Computed values

When a sheet of α-SnO [P4/nmm] (1 layer) is calculated with rev-vdW-DF2, the E_vac − E_CBM is 2.57 eV. Experiment gives SnO (P4/nmm) an electron affinity of 3.8 eV (printed film about 4 nm thick, UPS).

We ran rVV10 on the (110) face of clausthalite (lead monoselenide) (11.0 Å thick film) and found that its E_vac − E_CBM is 4.60 eV. Measurements on PbSe (Fm-3m) find an electron affinity of 4.2 eV.

We ran rVV10 on a two-dimensional (2D) nanosheet of r-boron nitride (4 ML) (remark: doubtful) and found that its E_vac − E_CBM is 1.47 eV. In experiments on BN (cubic, F-43m), the electron affinity is -0.3 eV.

When the (010) face of herzenbergite (stannous sulfide) (10.1 Å thick film) is calculated with PET-OMat-S (machine-learned potential), the surface energy σ is 0.37 J/m².

When a two-dimensional (2D) nanosheet of diantimony tritelluride (Sb2Te3) is calculated with PBE, the E_vac − E_CBM is 4.36 eV.

When a neutral vacancy on the La sublattice in tetragonal lanthanum carbide (24-atom host supercell, C-rich regime) is calculated with r2SCAN, the E_form is 4.02 eV.

We ran LDA on hexagonal Au2Ba(11-20) surface [P6/mmm, hexagonal] (7.2 Å thick film) (remark: doubtful) and found that its DOS near EF (about ±0.2 eV) is 0.258 states/eV per atom.

We ran PBE+D3(BJ) on the (0001) surface of corundum-type In2O3 [R-3c] (9.7 Å film) and found that its VBM depth below vacuum is 6.52 eV. When In2O3 (Ia-3) is measured, the ionisation energy is 8.15 eV.

We ran HSEsol on GeSc2TiO6 [R3] and found that its calculated energy band gap is 2.68 eV.

We ran PBE on a sheet of In4Ga2SeS5 and found that its enthalpy of formation is -0.56 eV per atom.

We ran r2SCAN on neutral interstitial Ga in trigonal AsGa2Sb [P3m1, trigonal] (36-atom simulation cell) and found that its maximum host-atom displacement is 0.133 angstrom.

When O incorporated on the P sublattice in a sheet of boron monophosphide (BP) (substituted fraction x = 1/16) is calculated with r2SCAN (remark: doubtful), the calculated widest gap in the density of states around EF is 0.936 eV.

When zinc-blende indium monoantimonide(110) surface [F-43m, cubic] (11.5 Å thick film) is calculated with rev-vdW-DF2 (remark: doubtful: it includes the strain energy of another functional's geometry), the surface energy σ is 0.48 J/m².

When cubic Ga6La2Mn [Fm-3m, cubic] is calculated with PW91, the V/N is 20.7 Å^3/atom.

We ran MACE-MPA-0 (machine-learned potential) on a neutral vacancy on the Hf sublattice in trigonal C3HfTa2 [P-3m1, trigonal] (24-atom supercell, referenced to the pure elements) and found that its E_form is 5.88 eV.

When W incorporated on the Zr sublattice in C15 V2Zr (substituted fraction x = 1/8) is calculated with r2SCAN (remark: doubtful), the DOS near EF (about ±0.4 eV) is 1.585 states/eV per atom.

When double perovskite strontium magnesium tungstate(100) surface [I4/m, tetragonal] (8.3 Å thick film) is calculated with r2SCAN, the nearest-neighbor distance averaged over all atoms is 1.987 angstrom, the slab thickness between the outermost nuclei is 7.788 angstrom and the smallest interatomic separation is 1.806 angstrom.

When Cl incorporated on the Te sublattice (site 1 of 3) in a sheet of BiS3Sb3Te3 (substituted fraction x = 1/6) is calculated with revPBE+D3(BJ) (remark: doubtful), the workfunction is 3.90 eV.

When tetragonal HfNi4P2 [P42/mnm, tetragonal] is calculated with LDA, the DOS near EF (about ±0.4 eV) is 0.673 states/eV per atom.

We ran vdW-DF-C09 on Br incorporated on the Se sublattice (site 3 of 3) in trigonal S5Se3Sn4 [P3m1, trigonal] (11.1% Br doping) (remark: doubtful) and found that its cell spin magnetic moment is 0.000 μB and its largest local magnetic moment (spin contribution) is 0.000 μB.

When a two-dimensional (2D) nanosheet of monoclinic InS2Se2Ta [Pm, monoclinic] (1-layer) is calculated with LDA (remark: doubtful), the E_vac − E_CBM is 5.59 eV.

When rhombohedral GeSiSn2(11-20) surface [R3m, rhombohedral] (6.4 Å layer with hydrogen surface passivation) is calculated with PBEsol, the E_vac − E_CBM is 3.48 eV.

When cubic Al4CdO8Zn [F-43m, cubic] is calculated with HSE03, the calculated widest gap in the density of states around EF is 4.734 eV and the calculated gap between the highest occupied and lowest unoccupied levels is 4.734 eV.

We ran MACE-MPA-0 (machine-learned potential) on monoclinic Cu2N2Sr [P2/m, monoclinic] and found that its enthalpy of formation is 0.14 eV per atom.